DFT results

| compound | symmetry | expt. | functional | result |
|---|---|---|---|---|
| CoPtF6 | R-3, #148 | density = 6.09 g/cm³ (LiSbF6 type, powder) | r2SCAN | mass per unit volume 6.23 g/cm^3; ΔE vs. competing phases -89 meV atom⁻¹; cohesive energy (E_coh) 3.80 eV/atom |
| Ba5InI4 | I4/m, #87 | - | r2SCAN | cell volume per atom 45.2 Å³/atom |